Calculated properties

formula	symmetry	system	theory	remark	result	measured
Cd5ZnSeS3Te2	Cm	-3% biaxial strain in the (010) plane	PBEsol	-	energy relative to the unstrained structure 11.19 meV per atom; average of the two in-plane principal stresses (tension taken as positive) -2.082 GPa	-
monoclinic SnPb2SiO8	P2/m	-	r2SCAN	-	reciprocal of the direction-averaged inverse hole effective mass 2.437 m_e	-
tetragonal RbMg4Sb3	P4/mmm	-	HSE06	without LO-TO splitting	top zone-centre optical mode 278 cm⁻¹	-
tetragonal Sr2Cr2OS2F2	I4/mmm	under 12 GPa pressure	PBEsol	-	magnetization M 0.27 Bohr magnetons per atom	-
orthorhombic MnNiO2	Cmmm	under 12 GPa pressure	HSE06	-	magnetization M 1.25 Bohr magnetons per atom	-
tetragonal Cs2NaLiSe2	P-4m2	-	evGW@r2SCAN	-	calculated smallest direct gap 4.712 eV	-
tetragonal TiIrRuSn	I-4m2	-	PBEsol	-	heat of formation -0.56 eV atom⁻¹	-
tetragonal TaPd6Sn	P4/mmm	-	HSE06	-	elastic stiffness coefficient c33 259.4 GPa; elastic stiffness coefficient c44 83.02 GPa; VRH Poisson's ratio 0.318; aggregate compressional wave velocity V_P 4.817 km s⁻¹; isotropic aggregate V_S 2.488 km s⁻¹; Debye temperature derived from elastic moduli 332.1 K	-
monoclinic Ga2AlP2As	Cm	-	PBEsol	-	lowest zone-center optical phonon frequency (negative if imaginary) 63.88 cm⁻¹; average high-frequency dielectric constant 10.54; n_avg (long-wavelength limit, mean over directions) 3.246	-
hexagonal FrYTe2	P63/mmc	-	LDA	-	mean atomic volume 37.2 Å³/atom	-
Ba2SrNBi	P4/mmm	-	r2SCAN	-	mean atomic volume 32.4 Å³/atom	-
cubic LiTcF6	Fm-3m	-	PBEsol	without LO-TO splitting	top zone-centre optical mode 680 cm⁻¹	-
LT-ZrMo2O8	-	+1% [001] uniaxial strain	DD-RSH-CAM	-	calculated smallest direct gap 6.577 eV	-
chalcopyrite CdGeP2	-	biaxial ε_∥ = +0.5%, (001) plane	LDA	-	calculated electronic band gap 0.78 eV	unstrained CdGeP2 (chalcopyrite, I-42d): band gap = 1.72 eV
orthorhombic Hf5Al	Cmmm	-	r2SCAN-L	-	DOS near E_F (about ±0.2 eV) 1.014 states/eV per atom	-
Ba2Ag3Ga	Pmm2	-	HSE06	-	lowest zone-center optical phonon frequency (negative if imaginary) 57.61 cm⁻¹	-
anti-CdI2-type Ti2O	-	-1% [1-100] uniaxial strain	HISS	-	DOS near E_F (about ±0.2 eV) 0.229 states/eV per atom; Fermi-surface average of v_F 5.504 10⁵ m/s; energy relative to the unstrained structure 1.176 meV per atom; longitudinal stress in uniaxial tension (+) or compression (−) -3.310 GPa	-
tetragonal Fe2Pd3Ag	P4/mmm	-	HSEsol	-	DOS near E_F (about ±0.4 eV) 0.378 states/eV per atom; degree of spin polarisation around E_F -48.37 %; maximum site-projected spin moment 3.547 Bohr magnetons	-
monoclinic Ru3Zn2Ge	P2/m	-	HSE06	-	mean atomic volume 13.4 Å³/atom	-
tetragonal AgIn3	P4/mmm	-	PBEsol	-	ρλ along the c-axis 11.93 10⁻¹⁶ Ω m²	-
trigonal LaYCN2O2	P3m1	under 15 GPa pressure	PBEsol	-	lowest zone-center optical phonon frequency (negative if imaginary) 98.70 cm⁻¹	-
rhombohedral Ti6CN5	R32	-	PET-OMat-S (machine-learned potential)	-	lowest zone-center optical phonon frequency (negative if imaginary) 213.0 cm⁻¹	-
rhombohedral VMo2N3	R32	-	PBEsol	without LO-TO splitting	top zone-centre optical mode 610 cm⁻¹	-
trigonal VTaNb	P3m1	in the unit cell of TiTaNb	PBEsol+SOC	-	DOS near E_F (about ±0.2 eV) 1.653 states/eV per atom; Fermi-surface average of v_F 2.834 10⁵ m/s	-
rhombohedral Cu2HfBr6	R-3	-	OFR2	-	average electron effective mass 0.81 m_e	-
rhombohedral LaHF2	R3m	-	HSE06+D3	-	calculated electronic band gap 6.18 eV	-
orthorhombic TaMoN2	Pmn21	-	PBEsol	without LO-TO splitting	top zone-centre optical mode 689 cm⁻¹	-
tetragonal Al6P2As3Sb	P-4m2	-	r2SCAN	without LO-TO splitting	top zone-centre optical mode 443 cm⁻¹	-
epsilon-InSe	P-6m2	+1.6% [0001] uniaxial strain	PET-OMAD-S+D3(BJ) (machine-learned potential)	-	mean atomic volume 27.6 Å³/atom	-
tetragonal VSn3	I4/mmm	-	PBEsol+DMFT	-	max. long-lived d moment (PM state) 3.349 Bohr magnetons; largest instantaneous d-electron local moment 3.541 Bohr magnetons	-
tetragonal MgAuZn2Se4	I-42m	biaxial ε_∥ = +1.2%, (001) plane	r2SCAN	-	lowest zone-center optical phonon frequency (negative if imaginary) 35.40 cm⁻¹	-
rhombohedral Ba2NF	R-3m	biaxial ε_∥ = +2.4%, (0001) plane	r2SCAN+D4	-	lowest zone-center optical phonon frequency (negative if imaginary) 41.48 cm⁻¹	-